First-principles data

HSE06 on r²SCAN geometries predicts that an O atom (neighbours Ga at 1.84 Å (which has 3 O), Ga at 1.85 Å (4 O), Ga at 1.95 Å (4 O); 2.67 Å from the defect) at an O vacancy (charge +1; the missing O was bonded to 2 In and 1 Ga; nearest metals In at 1.6 Å, Ga at 1.9 Å, Zn at 2.5 Å, In at 2.8 Å and Ga at 3.0 Å) in low-density amorphous InGaZnO$_4$ (4.75 g/cm³) (remark: not checked against measurements; a learned potential made the glass; this form is never the stable one in HSE06) has an isotropic ¹⁷O hyperfine constant a$_{iso}$ of -26.8 MHz, a principal ¹⁷O hyperfine coupling constant of smallest magnitude of -16.5 MHz, a principal value of A(¹⁷O) with the second-largest magnitude of -17.0 MHz and a largest-magnitude principal value of the ¹⁷O hyperfine tensor of -46.9 MHz. RPBE on r²SCAN geometries gives neutral $\mathrm{V_{Hf}}$ in hafnium(III) nitride [Fm-3m, cubic] (chemical potentials bounded by the elemental phases or spontaneous vacancy formation, competing compounds not considered) (remark: not checked against measurements) an energy of formation at Hf-rich chemical potentials of 0.77 eV and an energy of formation at N-rich chemical potentials of 0.00 eV. HSE06-D3(BJ)//r²SCAN+rVV10 with a ωB97M-V cluster correction gives the reaction H(g) + SiH3* → SiH2* + H2(g) (abstraction by a radical) at a surface C atom on otherwise H-covered 4H-SiC(000-1) (a neighbouring C bears H, 0.98 nm² cell) (remark: r2SCAN+rVV10 missed its lab check on barriers; the saddle may be that of another motion) an activation energy E$_a$ measured from the adsorbed state of 0.03 eV, a ΔE$_{TS}$ (vs. separated reactants) of 0.01 eV, a ΔE‡_rev (adsorbed products → TS) of 0.60 eV and an overall barrier E$_b$ (biggest climb from any state to a downstream state, up to and including desorption) of 0.05 eV. optB88-vdW//rev-vdW-DF2 gives the (102) surface of Ni2Si [Pnma] (outer planes as cut: Ni/Ni2/Ni/Ni at depths of 0.0/0.5/0.7/0.8 Å, axes: 5.0 × 3.7 × 7.0 Å) (remark: not checked against measurements) a surface energy per unit area (at mid-range chemical potentials) of 2.58 J m⁻². LAK on r²SCAN geometries gives an In atom (bonded to 5 O; 2.98 Å from the defect) at interstitial H (charge -1; as a hydroxyl; nearest metals In at 2.6 Å, In at 2.6 Å, In at 2.8 Å, In at 2.9 Å and In at 3.0 Å) in In-Ga-Zn oxide (amorphous, 10:1:1 metal atomic ratio) (remark: such values missed their lab check, which had only other elements; a learned potential made the glass; it may ionize in a larger cell; metals trap two of the electrons, and in HSE06 such forms are almost never as stable as charge +1; includes a lasting rearrangement of the glass) a nuclear quadrupole interaction constant C_Q(¹¹⁵In) of 228 MHz. GGA-PBEsol gives the band of the O-H stretch of weakly hydrogen-bonded OH bonded to Si (3 modes per cell) at the reacting site after the step O-H* + SiMe3Cl → O-SiMe2Cl* + CH4 on (101)-oriented alpha-cristobalite SiO$_2$ with 4.9 Q3 Si-OH surface sites per nm² (supercell cross-section 1.6 nm²) (remark: not checked against measurements; the product may have lower forms) an infrared intensity I$_⊥$ (per cell, field perpendicular to the surface plane) of 270 km/mol. r²SCAN+rVV10 predicts that rutile TiO2 with 6 Sn for Ti in 8 formula units (one quasi-random cell, stress-free, space group Cm) (remark: not checked against measurements) has an effective number of nearest neighbors around Sn of 6, a maximum Sn displacement from the ideal position of 0.05 Å and a maximum O displacement from the ideal position of 0.09 Å. GGA-PBEsol predicts that tetragonal (P42/nmc) HfO2 with Mg on 3.12% of the cation sites and compensating vacancies on 1.56% of the O sites (clamped to the polar phase's (111) plane at 0% biaxial strain, in its own lowest orientation, one quasi-random Hf31MgO63 cell) (remark: not checked against measurements; the tetragonal cell is distorted, and is tetragonal only on average) has a calculated E$_{gap}$ (counting any defect levels) of 4.29 eV. RPBE//r²SCAN+rVV10 predicts that tetrakis(dimethylamido)molybdenum adsorbed on W (110), bare (simulation cell cross-section 1.13 nm²) (remark: not checked against measurements; a lower, reacted state exists; the adsorbed molecule has a nearly broken bond) has an energy of molecular adsorption, with negative values meaning bound of -0.71 eV. HSE06 on r²SCAN geometries predicts that an O atom (bonded to 2 In and 1 Ga at 1.85 to 2.17 Å) in In-Ga-Zn oxide (amorphous, 2:2:1 metal atomic ratio) (melt-quench model no. 4, without defects) (remark: such values missed their lab check; a learned potential made the glass) has a C_Q(¹⁷O) of 5.43 MHz. r²SCAN+rVV10 gives w-AlN:Sc with Sc at 37.5% of cation sites (zero pressure, one Al$_{30}$Sc$_{18}$N$_{48}$ SQS, single-domain state) a frozen-ion piezoelectric constant e33 of -0.52 C/m², an internal-strain contribution to the piezoelectric constant e33 of 3.12 C/m² and a clamped-ion C33 of 351 GPa. r²SCAN-D4//ωB97X-D3(BJ) predicts that the gas-phase ion-pair formation e⁻ + SnMe2(NMe2) → SnMe2⁺ + NMe2⁻ + e⁻ (remark: not checked against measurements) has a thermochemical threshold E$_{th}$(0 K) of 8.73 eV.